Crystal & Space group & Theory & Mean net atomic charge of Rb from Bader analysis [e] & Mean net atomic charge of Ce from Bader analysis [e] & Mean net atomic charge of Pa from Bader analysis [e] & Mean net atomic charge of S from Bader analysis [e] \\
\hline
Ce$_3$PaRb$_4$S$_8$ & R$\bar{3}$m, no. 166 & r2SCAN+rVV10 & 0.79 & 1.83 & 2.15 & -1.35 \\